DFT results

When tetragonal RuTiBaAs2 in I-4m2 is calculated with optB86b-vdW, the density of states N(E) averaged over approximately E_F ± 0.2 eV is 0.542 states/eV per atom.
When orthorhombic Al2InSbAs2 in Immm is calculated with HISS+SOC, the density of states N(E) averaged over approximately E_F ± 0.2 eV is 0.302 states/eV per atom.
When tetragonal Ga5CoZr in P4/mmm is calculated with HSE06, the density of states N(E) averaged over approximately E_F ± 0.2 eV is 0.296 states/eV per atom.
We ran HSE06 on tetragonal HgNiYSi2 in I-4m2 and found that its density of states N(E) averaged over approximately E_F ± 0.2 eV is 0.190 states/eV per atom.
We ran PBEsol on Ba2IrZnN in P4/mmm (-2% uniaxial strain along [110]) and found that its density of states N(E) averaged over approximately E_F ± 0.2 eV is 0.443 states/eV per atom, its strain energy per atom is 0.873 meV atom⁻¹ and its uniaxial stress (tension positive) is -0.564 GPa.
When orthorhombic As2Te2Se in Immm is calculated with vdW-DF-cx, the density of states N(E) averaged over approximately E_F ± 0.2 eV is 0.438 states/eV per atom.
We ran LDA on tetragonal SnAlZn2Ba in I4mm and found that its density of states N(E) averaged over approximately E_F ± 0.2 eV is 0.351 states/eV per atom.
We ran SG4 on Ti5Te in Cmmm (at 16 GPa) and found that its density of states N(E) averaged over approximately E_F ± 0.2 eV is 1.300 states/eV per atom.
We ran HSE06 on tetragonal NbTa2C2Si in I4mm (in the Ta2VC2Si lattice) and found that its density of states N(E) averaged over approximately E_F ± 0.2 eV is 0.159 states/eV per atom.
We ran PBEsol on rhombohedral ZrHfCSe in R3m and found that its density of states N(E) averaged over approximately E_F ± 0.2 eV is 0.112 states/eV per atom, its polycrystalline shear modulus in the Voigt-Reuss-Hill approximation is 122.6 GPa, its Hill Young's modulus E_H is 296.8 GPa, its elastic stiffness c11 is 311.6 GPa, its elastic stiffness c12 is 80.68 GPa and its elastic stiffness c13 is 107.1 GPa.
We ran AM05 on VCrO2 in R-3m (on the lattice of VMoO2) and found that its density of states N(E) averaged over approximately E_F ± 0.2 eV is 0.729 states/eV per atom, its Fermi-surface average of v_F is 2.742 10⁵ m/s, its spin polarization near the Fermi level is 19.76 % and its largest single-site spin moment (m_max) is 2.735 μ_B.
We ran HSE06 on tetragonal AgCd2Fe in P4/mmm (biaxially strained by +3% in the (001) plane) and found that its density of states N(E) averaged over approximately E_F ± 0.2 eV is 0.331 states/eV per atom, its spin polarization near the Fermi level is -35.16 % and its largest single-site spin moment (m_max) is 3.429 μ_B.